{"formula": "monoclinic TaNbS2Se2", "sg": "#8", "xc": "PBE+D3(BJ)", "cell parameter a [Å]": 12.31, "unit-cell parameter b [Å]": 3.363, "unit-cell parameter c [Å]": 5.851, "ρ_calc [g/cm³]": 6.896, "average distance from each atom to its closest neighbor [Å]": 2.497, "conventional unit cell angle β [degrees]": 99.56}
{"formula": "Mg2Pb", "sg": "Fm-3m", "case": "(110) surface, 14.7 Å film", "xc": "r2SCAN", "remark": "doubtful: it includes the strain energy of another functional's geometry", "surface formation energy [J/m²]": 0.6}